First-principles data

With PET-OMat-S (machine-learned potential), we obtain for ordered Zr0.5Ti0.5SnC2 (space group #156) a volume of 15.8 Å³ per atom.